Computed values

tetragonal ordered HgSn0.5Ge0.5As2 in I-4 / r2SCAN meta-GGA / mass density 6.874 g/cm³ / average nearest-neighbor distance ⟨dNN⟩ 2.528 Å / lattice parameter a 6.059 Å / cell parameter along the c axis 11.74 Å / average of the 4 shortest interatomic distances from the Hg site 2.655 Å
rhombohedral Ca2AgZn3 in R-3m / r2SCAN meta-GGA / mass density 5.284 g/cm³ / average nearest-neighbor distance ⟨dNN⟩ 2.917 Å / lattice parameter a 5.496 Å / cell parameter along the c axis 13.85 Å / average of the 6 shortest interatomic distances from the Ag site 2.800 Å